DFT results

rev-vdW-DF2 run on dissociation of adsorbed RuCl2(CO)2 into RuCl(CO)2* and Cl* on Al-terminated RuAl(100) (remark: the barrier may be too low, as DFT didn't follow the whole path) finished: r(Ru···Cl) of the scissile bond in the transition structure = 3.54 Å, TS imaginary mode frequency with a frozen slab (absolute value) = 46 cm^-1, net Bader charge of the adsorbate at the transition state = -2.30 e, ZPVE correction to the forward barrier height = 0.01 eV